Simulation summary

With r²SCAN, we obtain for TiRh4Al5 in P4/mmm, no. 123 a states at the Fermi level of 0.25 per eV per atom.
With r²SCAN, we obtain for Ca(HF2)2 in Fddd, no. 70 a bulk over shear modulus of 2.50, a longitudinal sound speed of 5.94 km/s, a transverse sound speed of 3.03 km/s, a mean sound speed of 3.40 km/s, a Debye temperature of 462 K and a minimum lattice thermal conductivity of 1.4 W/(m K).
Calculations on Cr3Si4 in I4/mmm with r²SCAN yield an interband ε2 (3 eV) of 15 and an interband ε2 (5 eV) of 21.
With r²SCAN, we obtain for Zr4Bi3 in I-43d, no. 220 an absorption of a small sphere in water (400 to 700 nm) of 15 μm²/μm³ and an absorption of a small sphere in water (700 to 1350 nm) of 6.6 μm²/μm³.
With r²SCAN, we obtain for Pd6Cu2In in C2/m, no. 12 a colour CIELAB (L*) of 84, a colour CIELAB (a*) of 0.00, a colour CIELAB (b*) of 4 and a colour CIELAB (C*) of 4.
Calculations on LiLa2MnSe5 in Cmc21 with r²SCAN yield a volume of 23.8 Å³/atom.
With r²SCAN, we obtain for ZrMn in Fd-3m, no. 227 an electrons per atom (filled shells, Zr 4d) of 3.1, a band centre from the Fermi level (filled shells, Zr 4d) of -1.53 eV, an electrons per atom (filled shells, Mn 3d) of 5.6 and a band centre from the Fermi level (filled shells, Mn 3d) of -2.87 eV.
Calculations on Ca3Pt4Ga4 in I-43m, no. 217 with r²SCAN yield a volume of 20.7 Å³/atom.
With r²SCAN, we obtain for FePd9Ag2 in P4/mmm, no. 123 a states at the Fermi level of 0.84 per eV per atom.
With r2SCAN+rVV10, we obtain for LiCa2AcSe4 in P2/m, no. 10 an energy above hull of 66 meV/atom, a cohesive energy of 4.70 eV/atom, a density of 4.82 g/cm³ and a formation energy with spin-orbit coupling of -2.112 eV/atom.
Calculations on Fe3Co4 in R-3m, no. 166 with r²SCAN yield a reflectance (450 nm) of 55 %, a reflectance (550 nm) of 54 %, a reflectance (633 nm) of 57 % and a reflectance (650 nm) of 58 %.
With r²SCAN, we obtain for RuRh4Al5 in P4/mmm (remark: metallic, and in good metals electrons carry most of the heat) an electronic thermal conductivity by Wiedemann Franz at 300 K of 140 W/(m K), a bulk over shear modulus of 1.75, a longitudinal sound speed of 6.84 km/s, a transverse sound speed of 3.89 km/s, a mean sound speed of 4.33 km/s, a Debye temperature of 545 K and a minimum lattice thermal conductivity of 1.5 W/(m K).
Calculations on NH4K5Zn4Sn5S17 in I-4m2, no. 119 with r2SCAN+rVV10 yield a mean electron mass of 0.37 m_e.
Calculations on NaEuGeO4 in Pnma with r²SCAN yield a gap slope with pressure of 11.2 meV/GPa, a computed gap slope with log volume of -0.99 eV, a computed least direct gap slope with log volume of -0.91 eV, a log moment slope with log volume of 0.09 and a hydrostatic bulk modulus of 88.6 GPa.
Calculations on Ca8AuSb5 in I-4, no. 82 with r2SCAN+rVV10 yield an energy above hull of 22 meV/atom, a cohesive energy of 3.70 eV/atom, a density of 4.52 g/cm³ and a formation energy with spin-orbit coupling of -1.155 eV/atom.
With r²SCAN, we obtain for Zr2Ru5AlB2 in P4/mbm, no. 127 an electrons per atom (filled shells, B 2p) of 2.4 and a band centre from the Fermi level (filled shells, B 2p) of -3.93 eV.
Calculations on Ca2LaMgN in P4/mmm, no. 123 with r2SCAN+rVV10 yield a mean interband ε2 from 800 to 2500 nm of 18.
Calculations on the 121Sb Mössbauer spectrum of Ba2GeSb2 in C2/m, no. 12 with r2SCAN+rVV10 yield a mean isomer shift against InSb of 0.06 mm/s.
With r²SCAN, we obtain for TiIr2Cu in P4/mmm, no. 123 a field gradient Vzz (Ti) of -2.01 ×10²¹ V/m², a field gradient's asymmetry (Ti) of 0.00, a quadrupole coupling size (Ti) of 12.0 MHz, a highest NQR line (Ti) of 2.57 MHz, a field gradient Vzz (Cu) of -1.38 ×10²¹ V/m² and a field gradient's asymmetry (Cu) of 0.00.
Calculations on Na2PuBr2Cl4 in C2/m, no. 12 with r2SCAN+U yield a quadrupole coupling size (Br) of 111 MHz, a highest NQR line (Br) of 57.7 MHz, a field gradient Vzz (Cl) of 4.88 ×10²¹ V/m², a field gradient's asymmetry (Cl) of 0.31, a quadrupole coupling size (Cl) of 9.64 MHz and a highest NQR line (Cl) of 4.90 MHz.
With r2SCAN+rVV10, we obtain for Tl4SnS3 in P4/ncc an electrons per atom (filled shells, Tl 6s) of 1.7, a band centre from the valence band top (filled shells, Tl 6s) of -5.07 eV, an electrons per atom (filled shells, Tl 6p) of 1.1, an electrons per atom (filled shells, Sn 5s) of 1.7, a band centre from the valence band top (filled shells, Sn 5s) of -5.83 eV and an electrons per atom (filled shells, Sn 5p) of 1.7.
Calculations on Ba2Cu5Si4 in C2/m, no. 12 with r²SCAN yield a permittivity at 633 nm (ε1) of 1.3 and a permittivity at 633 nm (ε2) of 17.
With r2SCAN+rVV10, we obtain for Cs2Pb2S3 in P21/c, no. 14 a hole mass (at 9° from a) of 0.39 m_e, a hole mass (at 9° from the normal to the ab plane) of 0.86 m_e and a hole mass (along b) of 0.91 m_e.
Calculations on Au2Zn in Immm, no. 71 with r²SCAN yield a states at Fermi level with spin-orbit coupling of 0.25 per eV per atom.
Calculations on MgNi3Al9 in C2/m, no. 12 with r²SCAN yield a shear modulus of 66.5 GPa, a Young's modulus of 168 GPa, a Poisson ratio of 0.26, a density of 3.90 g/cm³, a hydrostatic bulk modulus of 117 GPa and a universal anisotropy index of 0.11.
Calculations on ScCu4 in I4/m, no. 87 with r²SCAN yield a plasma frequency of 4.68 eV, a rms Fermi velocity of 6.02 ×10⁵ m/s, a resistivity times mean free path of 14.3 ×10⁻¹⁶ Ω m², a lowest plasma frequency of 4.51 eV, a highest plasma frequency of 5.01 eV and a resistivity times mean free path along best axis of 12.5 ×10⁻¹⁶ Ω m².
With r²SCAN, we obtain for LiPd2Sn in Fm-3m a shear modulus of 27.3 GPa, a Young's modulus of 76.2 GPa, a Poisson ratio of 0.39, a density of 9.02 g/cm³, a hydrostatic bulk modulus of 120 GPa and a universal anisotropy index of 6.6.
With r²SCAN, we obtain for GaZrSe in P4/nmm, no. 129 a volume of 19.4 Å³/atom.
With r2SCAN+U+rVV10, we obtain for BaCo2Cl6 in C2/c a volume of 27.4 Å³/atom.
With r2SCAN+U, we obtain for Co2In2O7 in I41/amd an energy above hull of 73 meV/atom and a density of 6.84 g/cm³.
With r²SCAN, we obtain for Sr2Mg4Pt3 in P-62m, no. 189 a computed band gap of 0.00 eV.
With r2SCAN+rVV10, we obtain for TlCuAmSe3 in Cmcm, no. 63 a states at Fermi level with spin-orbit coupling of 0.54 per eV per atom.